Calculated properties

LiRu<sub>2</sub>P (Cmcm) by MACE-MPA-0 (machine-learned potential) (remark: doubtful: it relaxed to a cell whose proportions differ from the given one's by over 8%; without LO-TO splitting) → highest optical phonon frequency at Γ 444 cm^-1
LaRuC<sub>2</sub> (P4<sub>1</sub>) by PET-OMAD-S (machine-learned potential) (remark: without LO-TO splitting) → highest optical phonon frequency at Γ 1239 cm^-1
LiRuO<sub>3</sub> (R-3) by SevenNet-l3i5 (machine-learned potential) (remark: without LO-TO splitting) → highest optical phonon frequency at Γ 528 cm^-1
trisilver arsenate (C2/c) by SevenNet-0 (machine-learned potential) (remark: without LO-TO splitting) → highest optical phonon frequency at Γ 718 cm^-1
Bi<sub>6</sub>O<sub>8</sub>S (R-3) by SevenNet-l3i5 (machine-learned potential) (remark: without LO-TO splitting) → highest optical phonon frequency at Γ 554 cm^-1
ZrAgPb (I4/mmm) by MACE-MPA-0 (machine-learned potential) (remark: without LO-TO splitting) → highest optical phonon frequency at Γ 161 cm^-1
SiH<sub>8</sub> (I-4m2), external pressure of 2 GPa by HSE06+D3 (remark: without LO-TO splitting) → highest optical phonon frequency at Γ 4342 cm^-1
Sr2SbI (R-3m) by PET-OMat-S (machine-learned potential) (remark: without LO-TO splitting) → highest optical phonon frequency at Γ 130 cm^-1
Hg<sub>2</sub>Zn<sub>5</sub>Se<sub>7</sub> (I-4m2) by r2SCAN (remark: without LO-TO splitting) → highest optical phonon frequency at Γ 234 cm^-1
ErRu₂GaC (Cmcm) by PET-OMat-S (machine-learned potential) (remark: without LO-TO splitting) → highest optical phonon frequency at Γ 898 cm^-1
ScTlS<sub>2</sub> (R-3m) by MACE-MPA-0 (machine-learned potential) (remark: without LO-TO splitting) → highest optical phonon frequency at Γ 292 cm^-1
In<sub>5</sub>BP<sub>4</sub>Sb<sub>2</sub> (Pm) by PET-OMAD-S (machine-learned potential) (remark: without LO-TO splitting) → highest optical phonon frequency at Γ 640 cm^-1
MgZnZr<sub>2</sub>P<sub>4</sub>O<sub>16</sub> (C2/m) by SevenNet-0 (machine-learned potential) (remark: without LO-TO splitting) → highest optical phonon frequency at Γ 1156 cm^-1
Ir<sub>3</sub>Ni<sub>4</sub> (C2/m) by PET-OMat-S (machine-learned potential) (remark: without LO-TO splitting) → highest optical phonon frequency at Γ 250 cm^-1
Mo3Rh (Pm-3n) by PET-OMAD-S (machine-learned potential) (remark: without LO-TO splitting) → highest optical phonon frequency at Γ 254 cm^-1
Ir<sub>3</sub>Ni<sub>3</sub>Cu (Cm) by SevenNet-l3i5 (machine-learned potential) (remark: without LO-TO splitting) → highest optical phonon frequency at Γ 255 cm^-1
B<sub>7</sub>NP<sub>6</sub> (I-4m2) by PET-OMat-S (machine-learned potential) (remark: without LO-TO splitting) → highest optical phonon frequency at Γ 867 cm^-1
La<sub>2</sub>FeAlO<sub>6</sub> (C2/m) by MACE-MPA-0 (machine-learned potential) (remark: without LO-TO splitting) → highest optical phonon frequency at Γ 586 cm^-1
AgCu<sub>7</sub> (R-3m) by SevenNet-l3i5 (machine-learned potential) (remark: without LO-TO splitting) → highest optical phonon frequency at Γ 269 cm^-1
YCdAl (P6<sub>3</sub>/mmc) by PET-OMat-S (machine-learned potential) (remark: without LO-TO splitting) → highest optical phonon frequency at Γ 270 cm^-1
strontium nitride chloride (R-3m) by PBEsol (remark: without LO-TO splitting) → highest optical phonon frequency at Γ 388 cm^-1
ScNiO3 (R3c) by MACE-MPA-0 (machine-learned potential) (remark: without LO-TO splitting) → highest optical phonon frequency at Γ 559 cm^-1
HfReIr<sub>2</sub>Co<sub>2</sub>Al<sub>2</sub> (P-4m2) by MACE-MPA-0 (machine-learned potential) (remark: without LO-TO splitting) → highest optical phonon frequency at Γ 299 cm^-1
Ba<sub>2</sub>GaNbO<sub>6</sub> (P4/mmm) by r2SCAN (remark: without LO-TO splitting) → highest optical phonon frequency at Γ 689 cm^-1